formula & space group & case & method & remark & D(E) averaged from about 0.4 eV below to about 0.4 eV above E$_{F}$ [states/eV per atom] \\
\hline
cubic VC & - & - & WC & - & 0.559 \\
AlB2-type ZrB$_{2}$ & - & Ta incorporated on the Zr sublattice, on 1 of 8 sublattice sites & DFT-r2SCAN & - & 0.137 \\
Hf3ZrTe3S2Se3 & Cm & - & PBE+D3(BJ) & doubtful & 0.186 \\
Sr$_{3}$Mg$_{3}$N$_{4}$ & P2/m, no. 10 & neutral interstitial H atom, 30-atom supercell & DFT-PBE & - & 0.090 \\